Computed values

K2TaNbO6 (Imm2) by GGA-PBEsol (remark: doubtful: the cell and its end members may not have kept one structure) → mixing enthalpy with respect to Amm2 KNbO₃ and Amm2 KTaO₃ 2.307 meV/atom